Computed values

Compound; Space group; Case; Theory; Remark; Result; observed
CuInS₂; Pna2₁; (010) surface plane, 7.7 Å slab; HSE06 hybrid DFT; -; EA 4.02 eV; CuInS2 (chalcopyrite, I-42d): electron affinity 4.04 eV
delta-Al3Ni2; P-3m1; Co substituting for Ni, 1 in 18; DFT (PBEsol); -; DOS within ~0.4 eV of E_F 0.298 states/eV per atom; -
Ta₃WCr₈; P3m1; -; r2SCAN meta-GGA; -; DOS within ~0.4 eV of E_F 1.018 states/eV per atom; -
CdZn2Te3; Imm2; (010) surface, 19.7 Å film; HISS; -; calculated E_gap 2.45 eV; -
LaAgAsF; -; (100)-oriented film, approximately 8 Å thick, indexed in the ordered unit cell, with Br on the outermost F sites; r2SCAN meta-GGA; -; ionization potential (IP) 4.23 eV; -
Lu₂C₃N₆; R32; point defect S(N), sublattice concentration 1/24; HSE12; doubtful: the cell isn't fully relaxed; "calculated largest energy gap near the Fermi level 2.656 eV; calculated gap between the highest occupied and lowest unoccupied levels 2.656 eV; total spin moment per cell 1 μB; largest on-site spin moment 0.171 μB"; -
Cd₅Zn₃Se₆Te₂; R3m; point defect Cu(Zn) (site 1 of 3), sublattice concentration 1/9; MACE-MPA-0 (machine-learned potential); -; ΔE_sub 0.96 eV; -
Ba₂PbB₆O₁₂; R3̄; point defect La(Ba), sublattice concentration 1/4; OFR2; -; "total spin moment per cell 1 μB; largest on-site spin moment 0.237 μB"; -